crystal, symmetry, functional, result, experiment
LiTl2SrI5, Cmc21, r²SCAN+rVV10, computed minimum direct band gap with spin-orbit coupling 2.76 eV, -
Ni3Fe4(PO4)6, P-1, r²SCAN+U, elastic constant C44 53.5 GPa; elastic constant C55 58.8 GPa; elastic constant C66 57.3 GPa; elastic constant C14 -9.8 GPa; elastic constant C15 -11.5 GPa; elastic constant C16 3.8 GPa, -
BaNb4O5F, P4/mmm, DFT-r2SCAN, wavelength of the reflectance dip 480 nm; reflectance R(λ_dip) 28 %, -
2H-PbI2, P-3m1, r²SCAN shifted to the HSE06 gap + spin-orbit coupling, ordinary index no at 589 nm (E ⊥ c) 3.10; index of refraction along c at a wavelength of 589 nm 2.82, "refractive index = 2.8 (at 589 nm, in the basal plane), refractive index = 2.13 (at 589 nm, along c)"